DFT results

DFT-r2SCAN gives chalcopyrite TlCuS2 (space group #122) a mass density of 6.19 g/cc, a decomposition energy ΔE_d (compound minus competing phases) of 1 meV/atom, an E_coh of 3.28 eV/atom and a density of states at the Fermi level of 0.02 per eV per atom. As measured, it has a density of 6.32 g/cm³ (chalcopyrite).
DFT-r2SCAN predicts that antiperovskite Pr3SnN has a mass density of 7.14 g/cc, a decomposition energy ΔE_d (compound minus competing phases) of -23 meV/atom and a density of states at the Fermi level of 0.58 per eV per atom.
r2SCAN0 predicts that Sr7AgZr8(BO3)16 (space group #2) has a mass density of 4.16 g/cc and a decomposition energy ΔE_d (compound minus competing phases) of 24 meV/atom.
DFT-r2SCAN gives Ti15TaS32 (space group #166) a mass density of 3.37 g/cc, a decomposition energy ΔE_d (compound minus competing phases) of 12 meV/atom, an E_coh of 5.07 eV/atom and a density of states at the Fermi level of 0.13 per eV per atom.
r2SCAN+rVV10 gives Li2TeCl6 (space group #162) a mass density of 2.84 g/cc, a decomposition energy ΔE_d (compound minus competing phases) of 9 meV/atom and an E_coh of 2.89 eV/atom.
DFT-r2SCAN predicts that PtAg2 (space group P-3m1) has a mass density of 13.94 g/cc, a decomposition energy ΔE_d (compound minus competing phases) of 0 meV/atom, an E_coh of 3.86 eV/atom and a density of states at the Fermi level of 0.35 per eV per atom.
r2SCANh predicts that In3AsS2 (space group Immm) has a mass density of 5.99 g/cc.
DFT-r2SCAN gives Hf2ZrC2 (space group #166) a mass density of 10.32 g/cc, a decomposition energy ΔE_d (compound minus competing phases) of 48 meV/atom, an E_coh of 7.63 eV/atom and a density of states at the Fermi level of 0.49 per eV per atom.
DFT-r2SCAN predicts that PbCu2TeSe2 (space group #44) has a mass density of 6.58 g/cc, a decomposition energy ΔE_d (compound minus competing phases) of 102 meV/atom and a density of states at the Fermi level of 0.61 per eV per atom.
r2SCAN+rVV10 gives Bi8MgGe7Se20 (space group Cm) (no spin) a mass density of 6.69 g/cc and an E_coh of 3.29 eV/atom.
DFT-r2SCAN gives Ca2PtN2 (space group #139) a mass density of 6.27 g/cc, a decomposition energy ΔE_d (compound minus competing phases) of -13 meV/atom and an E_coh of 4.74 eV/atom.
DFT-PBEsol gives calcium ferrite-type NaRh2O4 a mass density of 6.69 g/cc and a density of states at the Fermi level of 0.66 per eV per atom.
DFT-r2SCAN gives Li2TaNbO6 (space group #146) a mass density of 6.05 g/cc, a decomposition energy ΔE_d (compound minus competing phases) of 2 meV/atom and an E_coh of 6.33 eV/atom.
DFT-r2SCAN predicts that Sr7Al12ReO24Se2 (space group #160) has a mass density of 3.49 g/cc, a decomposition energy ΔE_d (compound minus competing phases) of 120 meV/atom and an E_coh of 6.01 eV/atom.
DFT-r2SCAN predicts that Pd2Pt5Zn (space group #139) has a mass density of 17.45 g/cc, a decomposition energy ΔE_d (compound minus competing phases) of -7 meV/atom, an E_coh of 4.98 eV/atom and a density of states at the Fermi level of 0.83 per eV per atom.
r2SCAN+rVV10 predicts that Nb2PdSn (space group #71) has a mass density of 9.76 g/cc, a decomposition energy ΔE_d (compound minus competing phases) of 12 meV/atom, an E_coh of 5.71 eV/atom and a density of states at the Fermi level of 0.72 per eV per atom.
DFT-r2SCAN predicts that BaCuO2 (space group Cmcm) has a mass density of 5.87 g/cc, a decomposition energy ΔE_d (compound minus competing phases) of -26 meV/atom and an E_coh of 4.77 eV/atom.
DFT-PBEsol gives Hf4NiGa (space group #124) a mass density of 12.77 g/cc, a decomposition energy ΔE_d (compound minus competing phases) of 20 meV/atom and a density of states at the Fermi level of 1.19 per eV per atom.
r2SCAN+rVV10 gives MnIr7 (space group #225) a mass density of 20.80 g/cc and an E_coh of 7.22 eV/atom.
r2SCAN+rVV10 predicts that Ho4In3 (space group #148) has a mass density of 9.08 g/cc, a decomposition energy ΔE_d (compound minus competing phases) of 37 meV/atom and a density of states at the Fermi level of 0.72 per eV per atom.
DFT-r2SCAN predicts that orthorhombic NaTaO3 (space group #62) has a mass density of 7.15 g/cc, a decomposition energy ΔE_d (compound minus competing phases) of -56 meV/atom and an E_coh of 6.41 eV/atom. Experimentally, it has a density of 7.119 g/cm³ (perovskite type, X-ray cell volume).
DFT-r2SCAN gives TiNb2B4 (space group #71) a mass density of 6.45 g/cc, a decomposition energy ΔE_d (compound minus competing phases) of 18 meV/atom, an E_coh of 6.99 eV/atom and a density of states at the Fermi level of 0.18 per eV per atom.
r2SCAN+rVV10 predicts that InSiTe3 (space group R-3) has a mass density of 5.56 g/cc, a decomposition energy ΔE_d (compound minus competing phases) of -38 meV/atom and an E_coh of 3.27 eV/atom.
DFT-r2SCAN gives MgPtAl2 (space group #63) a mass density of 6.63 g/cc, a decomposition energy ΔE_d (compound minus competing phases) of -8 meV/atom, an E_coh of 4.42 eV/atom and a density of states at the Fermi level of 0.32 per eV per atom.
DFT-r2SCAN predicts that LiTi4N4 (space group #87) has a mass density of 4.46 g/cc, a decomposition energy ΔE_d (compound minus competing phases) of 54 meV/atom, an E_coh of 6.06 eV/atom and a density of states at the Fermi level of 0.35 per eV per atom.
r2SCAN+rVV10 predicts that Ho2GaSb4 (space group P-4m2) has a mass density of 7.97 g/cc, a decomposition energy ΔE_d (compound minus competing phases) of 119 meV/atom and a density of states at the Fermi level of 0.36 per eV per atom.
DFT-r2SCAN predicts that Sr5Ag2 (space group #15) has a mass density of 3.74 g/cc, a decomposition energy ΔE_d (compound minus competing phases) of 0 meV/atom, an E_coh of 2.27 eV/atom and a density of states at the Fermi level of 0.85 per eV per atom.
r2SCAN+rVV10 predicts that Sc4InN3 (space group #194) has a mass density of 4.96 g/cc, a decomposition energy ΔE_d (compound minus competing phases) of 0 meV/atom, an E_coh of 6.07 eV/atom and a density of states at the Fermi level of 0.24 per eV per atom.
DFT-r2SCAN gives NaLiZnP2O7 (space group #14) a mass density of 3.03 g/cc, a decomposition energy ΔE_d (compound minus competing phases) of -3 meV/atom and an E_coh of 4.93 eV/atom.
DFT-r2SCAN predicts that BaMg4Ge2 (space group #136) has a mass density of 3.72 g/cc, a decomposition energy ΔE_d (compound minus competing phases) of 51 meV/atom, an E_coh of 2.76 eV/atom and a density of states at the Fermi level of 0.36 per eV per atom.
SCAN predicts that Li3Sc(BO3)2 (space group #14) has a mass density of 2.67 g/cc.
DFT-r2SCAN gives CaZrV2O8 (space group #119) a mass density of 3.97 g/cc, a decomposition energy ΔE_d (compound minus competing phases) of -11 meV/atom and an E_coh of 6.37 eV/atom.